[HSE06] C₄H₁₂Cu₂F₄N₂O₄ in C2/c, no. 15: calculated least direct gap = 4.20 eV
[r2SCAN] Mn₇GeN₂ in P4/mmm, no. 123: bulk modulus = 108 GPa
[r2SCAN] CaMg₂(PO₄)₂ in P3̄, no. 147: elastic constant (C15) = 2.6 GPa
[r2SCAN] Sc5Pd9Si7 in P-6: reflectance (450 nm) = 46 %, reflectance (550 nm) = 52 %, reflectance (633 nm) = 55 %, reflectance (650 nm) = 55 %
[r2SCAN] W2MnB2 in Immm: mean Bader charge (W) = 0.79 e, mean Bader charge (Mn) = 0.31 e, mean Bader charge (B) = -0.94 e
[HSE06] PrHI₂ in R3m, no. 160 (remark: 4f levels left out): calculated band gap = 3.65 eV
[r2SCAN] Ti₄RhIr₃ in I4/mmm, no. 139: volume = 14.8 Å³ per atom
[r²SCAN+rVV10 shifted to the HSE06 gap] PbY₂Br₂ in R3̄m, no. 166: calculated onset above band gap = 0.67 eV, onset of direct absorption at 10 per μm = 1.00 eV, efficiency of an ideal solar cell 0.5 μm thick by direct absorption = 3.5 %
[r2SCAN] Gd₃CuSnS₇ in P6₃, no. 173, 119Sn Mössbauer parameters: isomer shift against CaSnO3 or SnO2 (Sn) = 1.36 mm/s, quadrupole splitting (Sn) = 0.24 mm/s, field gradient Vzz (Sn) = -2.87 ×10²¹ V/m², field gradient's asymmetry (Sn) = 0.00
[r²SCAN+U] K2AcPuO6 in P21/c: mean Bader basin volume (K) = 19.2 Å³, mean Bader basin volume (Ac) = 22.0 Å³, mean Bader basin volume (Pu) = 13.0 Å³, mean Bader basin volume (O) = 16.3 Å³
[r2SCAN] Li₃Tl in Fm3̄m, no. 225: electrons per atom (filled shells, Tl 6s) = 1.6, band centre from the Fermi level (filled shells, Tl 6s) = -6.69 eV, electrons per atom (filled shells, Tl 6p) = 3.0, band centre from the Fermi level (filled shells, Tl 6p) = -1.27 eV
[r2SCAN] Ti₂Rh₉Pd in P4/mmm, no. 123: wavelength (dip in reflectance) = 480 nm, reflectance (dip in reflectance) = 67 %